Calculated properties

ordered Hf₀.₅Zr₀.₅GeO₄ [I4̄], indium incorporated on the germanium sublattice (site 1 of 2), substitution level 1/4; DFT-PBE; maximum local spin moment: 0.089 Bohr magnetons